First-principles data

Formula & Theory & Shortest W-W contact [Å] \\
\hline
the Σ3 (11-1)/(-1-15)[1-10] asymmetric tilt grain boundary in bcc W & r²SCAN & 2.55 \\